First-principles data

With r²SCAN+rVV10, we obtain for Rb3FeS3 (P21/c) a high-frequency edge of the phonon DOS of 373 cm^-1, an ω_LO,max at Γ of 373 cm^-1, a DOS-weighted average phonon frequency ω_av of 146 cm^-1, a Debye temperature from the mean lattice vibrational frequency of 281 K, a largest frequency gap in the phonon band structure of 75 cm^-1 and a zero-point vibrational energy of 27.2 meV atom⁻¹.
With r2SCAN, we obtain for LaMgPdGe2 (I-4m2, No. 119) a ρ_a(300 K) of 18 uOhm cm and a ρ_c(300 K) of 26 uOhm cm.
With r2SCAN, we obtain for VS (P6_3/mmc, No. 194) (at T = 600 K) a phononic part of the thermal conductivity for heat flow along the crystallographic a axis of 9.6 W/(m·K), a b-direction phonon thermal conductivity k_ph of 9.6 W/(m·K) and a lattice thermal conductivity κ_l in the c direction of 12 W/(m·K).
With r2SCAN, we obtain for BaCO3 (Pmmn, No. 59) a minimum C–O interatomic distance of 1.29 Å and a minimum Ba–O interatomic distance of 2.80 Å.
With r²SCAN+rVV10, we obtain for ScInS3 (Cmc2_1, No. 36) an rms atomic displacement of scandium per Cartesian direction at 298 K of 0.102 Å, an rms atomic displacement of indium per Cartesian direction at 298 K of 0.118 Å and an rms atomic displacement of sulfur per Cartesian direction at 298 K of 0.107 Å.
With r2SCAN, we obtain for ordered Mg0.5Zn0.5SiAs2 (I-4, No. 82) a highest linear electro-optical (Pockels) coefficient of 3.15 pm/V, a largest product of the cubed refractive index and the Pockels coefficient of 98.1 pm/V and a largest electro-optic n³r normalised to the permittivity along the field of 8.28 pm/V.
With r2SCAN, we obtain for delafossite YbAgO2 an average frequency weighted by the Ag partial VDOS of 102 cm^-1, an average frequency weighted by the Yb partial VDOS of 133 cm^-1 and an average frequency weighted by the O partial VDOS of 422 cm^-1.
Calculations on Zn2InSbO6 (R3, No. 146) with r2SCAN yield an electronic part of the relative permittivity (ε_el) of 4.30, an ionic dielectric constant ε_ion of 11.3, a refractive index (RI) of 2.07, a birefringence Δn of 0.035, a below-gap reflectance of 0.122 and an electronic contribution to the polarizability of 14.2 Å³ per formula unit.
Calculations on conduction electrons in SiTeS (P2_1/c, No. 14) with HSE06 + SOC yield a Seebeck coefficient (1e+18 cm⁻³ doping, 900 K) of -706 μV K⁻¹, a Seebeck coefficient (1e+19 cm⁻³ doping, 900 K) of -508 μV K⁻¹, a Seebeck coefficient (1e+20 cm⁻³ doping, 900 K) of -311 μV K⁻¹ and a Seebeck coefficient (1e+21 cm⁻³ doping, 900 K) of -128 μV K⁻¹.
With r2SCAN, we obtain for BaBiO2F (P2_1/m, No. 11) (remark: without LO-TO splitting) a maximum zone-center phonon frequency (no LO-TO splitting) of 608 cm^-1.
With r2SCAN, we obtain for Y3ZrN4 (Cmmm, No. 65) an electron-phonon coupling strength of 0.34, a proportion of the total e-ph coupling strength λ carried by the three lowest-lying branches of 9 %, a superconducting T_c of 0.16 K, a superconducting critical temperature T_c (anisotropic calculation) of 0.71 K, a superconducting transition temperature from the McMillan formula of 0.18 K and a T_c^AD of 0.18 K.
Calculations on BaMnAsF (P4/nmm, No. 129) with r2SCAN yield a vib. free energy (50 K) of 29 meV atom⁻¹, a vib. free energy (100 K) of 25 meV atom⁻¹, a vib. free energy (200 K) of 5 meV atom⁻¹, a vib. free energy (298 K) of -26 meV atom⁻¹, a vib. free energy (600 K) of -164 meV atom⁻¹ and a vib. free energy (1000 K) of -406 meV atom⁻¹.